crystal; system; functional; smallest interatomic distance between non-bonded adsorbate Ru and surface H atoms [Å]
RuCp2 adsorbed on GaN(10-10), with one NH2 on each top Ga and one H on each top N; coverage 1.01 × 10¹⁴ cm⁻², molecular state; r2SCAN+rVV10; 3.15